First-principles data

HfTaZr2Si4 in Pmmm, in the unit cell of HfTaV2Si4 | DFT (PBE) | average nearest-neighbour interatomic distance 2.577 Å | average distance from the Zr site to its 12 nearest neighbors 2.790 Å
Ta4Nb3C7 in R-3m, (0001) in-plane biaxial strain of +2%, no out-of-plane cell relaxation | DFT (PBE) | average nearest-neighbour interatomic distance 2.262 Å | d_min(Nb–first shell) 2.268 Å | longest Nb–neighbour distance in the first coordination sphere 2.285 Å